r²SCAN predicts that orthorhombic ReWTaLa6O15 in Pmmm, orthorhombic (spin-restricted) has a theoretical density of 7.40 g cm⁻³ and a cohesive energy of 6.99 eV atom⁻¹.

r²SCAN gives Cu2Mo2O5 in P-1 a V/N of 11.6 Å³/atom.

HSE gives monoclinic Ge2TcO6 in P2_1/c, monoclinic a theoretical E_g^dir of 2.92 eV.

r2SCAN+rVV10 predicts that the (111) surface of ZnF2 in Pbcn has a surface formation energy of 0.78 J m-2.

r²SCAN predicts that tetragonal TiCu2K2Te4 in P4_2/mcm, tetragonal has a theoretical density of 4.75 g cm⁻³, a ΔE vs. competing phases of -45 meV atom⁻¹ and a cohesive energy of 3.42 eV atom⁻¹.

r2SCAN+U gives Cu3FeRh4O9 in C2/m a bulk modulus of 163 GPa.

r²SCAN gives monoclinic Ba2Ge2Bi in P2_1/c, monoclinic a theoretical density of 5.59 g cm⁻³, a ΔE vs. competing phases of 31 meV atom⁻¹ and a cohesive energy of 3.61 eV atom⁻¹.

r2SCAN+U gives CuB2O4 in P-1 a largest atomic magnetic moment of 0.73 μB, a magnetisation μ_0M of 0.00 T and an energy gain of the FM state over the most stable alternative spin configuration of -8 meV per magnetic atom.

r2SCAN+U gives Ni2InGaO5 in C2/m a theoretical density of 6.44 g cm⁻³.

r2SCAN+DMFT at 600 K predicts that Ni2TaO4 in P2/m (double counting: following, bands: r2scan, kelvin: 600) has a DMFT fractional weight of one magnetic ion species in the states at the poorer gap edge of 36 %.

r2SCAN+U predicts that monoclinic CoZnSr2O4 in P2_1/c, monoclinic has a V/N of 13.8 Å³/atom.

HSE predicts that orthorhombic Au2AgO4 in Cmmm, orthorhombic has a theoretical E_g^dir of 1.81 eV.

r²SCAN gives orthorhombic Cs2SiSb2 in Ibam, orthorhombic a V/N of 43.6 Å³/atom.

r²SCAN predicts that orthorhombic Fe5Mn5Si6 in Amm2, orthorhombic has a ΔH_f of -0.34 eV atom⁻¹.

r2SCAN+rVV10 predicts that V2AgZn4Ga in P4/mmm has a theoretical density of 7.79 g cm⁻³, a ΔE vs. competing phases of 77 meV atom⁻¹, a cohesive energy of 2.91 eV atom⁻¹ and a density of states at the Fermi level of 0.35 per eV per atom.

r²SCAN predicts that rhombohedral NbCaSe3 in R-3, rhombohedral has a maximum hopping amplitude t_max of the frontier d bands of 0.210 eV, an energy spread of the frontier d-orbital levels of 0.08 eV, a W (frontier d-orbital bandwidth) of 1.21 eV and a dimension of the network formed by the dominant hoppings t_ij of 2.

r²SCAN predicts that the (001) face of tetragonal Cu2Ir12Ta13 in I4/mmm, tetragonal has a surface formation energy of 1.82 J m-2.

r²SCAN predicts that hexagonal MnScSi in P-62m, hexagonal has a magnetic moment per atom of 0.00 μB per atom.

r2SCAN+rVV10 predicts that monoclinic GeIrF8 in P2/c, monoclinic (remark: the magnetic order is undecided) has a magnetic moment per atom of 0.00 μB per atom.

r2SCAN+rVV10 predicts that LaMg2MnGaP4 in P21/m has a ΔH_f of -0.83 eV atom⁻¹.

r2SCAN+rVV10 predicts that monoclinic Sn3InSb in C2/m, monoclinic has a ΔH_f of -0.02 eV atom⁻¹.

r2SCAN+rVV10 gives monoclinic TaHfCuTe5 in P2_1/m, monoclinic a ΔH_f of -0.54 eV atom⁻¹.

r2SCAN+rVV10 predicts that GeO in Pnma has a magnetic moment per atom of 0.00 μB per atom.

r2SCANh gives triclinic sodium orthotitanate in P-1, triclinic a theoretical band-gap energy of 4.80 eV.

r2SCAN+rVV10 predicts that tetragonal SnCoNiCuS4 in I-4, tetragonal (remark: the magnetic order is undecided) has a magnetic moment per atom of 0.00 μB per atom.

r²SCAN gives monoclinic Sc2PdO4 in P2/c, monoclinic a V/N of 12.5 Å³/atom.

r²SCAN gives orthorhombic CuNiZr in Cmcm, orthorhombic (spin-restricted) a ΔH_f of -0.35 eV atom⁻¹.

an optimally tuned hybrid with spin-orbit coupling predicts that triclinic Cs14Te3P4O16 in P1, triclinic has a theoretical band-gap energy of 2.65 eV.

r²SCAN predicts that hexagonal Ga2Ni3Ge in P-62m, hexagonal has a ΔH_f of -0.17 eV atom⁻¹.

r2SCAN+U predicts that Mg11V5O16 in P4/mmm has a V/N of 9.6 Å³/atom.

r²SCAN predicts that tetragonal Mn2La3N6 in I4/mmm, tetragonal has a V/N of 13.7 Å³/atom.

r²SCAN predicts that orthorhombic LiSi3N4 in Pbcn, orthorhombic has a magnetic moment per atom of 0.00 μB per atom.